## C14H32N6 [P-1]
r²SCAN+SOC results
valence spin splitting: 0.00 meV
valence spin splitting coefficient α: 0.00 eV Å
conduction spin splitting: 0.00 meV
conduction spin splitting coefficient α: 0.00 eV Å

## Fr₂LaInBr₆ [No. 225]
r²SCAN+SOC results
valence spin splitting: 0.00 meV
valence spin splitting coefficient α: 0.00 eV Å
conduction spin splitting: 0.00 meV
conduction spin splitting coefficient α: 0.00 eV Å